Formula, Space group, Case, Functional, Remark, Result
InGa₂AsSb₂, "Imm2, no. 44", -, PET-MAD-S 1.6 (machine-learned potential), -, energy of formation -0.27 eV per atom
beta1-Ni₃Si, -, strained +4.5% in shear between [110] and [001], r²SCAN, -, density of states within about 0.2 eV of the Fermi level 0.544 states/eV per atom; mean Fermi velocity 1.596 10⁵ m/s; energy relative to the unstrained cell 9.801 meV/atom; shear stress 6.743 GPa
ZnIr₂Hf, "Fm-3m, no. 225", -, MACE-MPA-0 (machine-learned potential), -, volume 15.6 Å³ per atom
δ′-Ti₂N, -, ε_biax = +2% in the (001) plane, HSE12s, without LO-TO splitting, top optical phonon 669 cm⁻¹
PdAlSn, F-43m, -, HSE, -, computed band gap 0.00 eV
InBiSb₂Te₆, "Imm2, no. 44", -, HISS, doubtful, density of states within about 0.2 eV of the Fermi level 0.383 states/eV per atom
Sb₂Se₂Te, "R3m, no. 160", uniaxial [0001] strain of +0.5%, r²SCAN+D3(BJ), -, computed smallest direct gap 0.548 eV
ordered AlSb₀.₂₅As₀.₇₅, "P-43m, no. 215", -, GGA-PBEsol, -, hole mass (harmonic mean over directions) 0.199 m_e; shear modulus (Hill average) 36.15 GPa; Young's modulus (Hill average) 91.81 GPa; highest zone-centre vibration of the computed cell 381.7 cm⁻¹; energy of mixing from AlAs and AlSb in the F-43m structure 26.80 meV/atom; Poisson's ratio (Hill average) 0.270
NbSc₄Te₄, "C2/m, no. 12", -, r²SCAN, without LO-TO splitting, top optical phonon 242 cm⁻¹
PdNiSn4, P4/mmm, -, SCAN, -, density of states within about 0.4 eV of the Fermi level 0.367 states/eV per atom
AlNiPt2, P4/mmm, -, DFT-LDA, -, net moment 0.00 μB per atom
ferroelectric NaNO₂, -, under an applied pressure of 5 GPa, GGA-PBEsol, -, lowest optical phonon at the zone centre (negative if imaginary) 168.0 cm⁻¹
La3CuSnSe7, P63, -1.2% biaxial strain in the (0001) plane, r²SCAN, -, volume 26.6 Å³ per atom
gamma-Ge₃N₄, -, uniaxial [001] strain of +2%, r²SCAN, -, volume 10.0 Å³ per atom
MAX-phase SnHf₂N, -, -, DFT-LDA, -, volume 15.9 Å³ per atom
Ga₂Ge₂O₇, "C2/m, no. 12", -, GGA-PBEsol, -, lowest optical phonon at the zone centre (negative if imaginary) -26.80 cm⁻¹; mean electronic relative permittivity 3.922; long-wavelength refractive index (mean over directions) 1.980